* monoclinic Te2O5 (001) with a tetragonal SnO2 (100) overlayer: r2SCAN+rVV10 with HSE06 band edges ΔEv (film relative to the substrate) -0.08 eV, ΔEc (film relative to the substrate) -0.56 eV
* orthorhombic ZnSiN2 (010) with an orthorhombic InPO4 (011) overlayer: r2SCAN+rVV10 with HSE06 band edges ΔEv (film relative to the substrate) -1.30 eV, ΔEc (film relative to the substrate) -1.65 eV
* P-4m2 AlInP2(100) [zincblende (110)] on F-43m CdS(110): HSE06 hybrid DFT (remark: not checked against measurements) ΔEv (film relative to the substrate) 0.86 eV, ΔEc (film relative to the substrate) 0.94 eV
* cubic ZnS (110) with a trigonal Si3N4 (10-10) overlayer: r2SCAN+rVV10 with HSE06 band edges ΔEv (film relative to the substrate) -0.50 eV, ΔEc (film relative to the substrate) 2.24 eV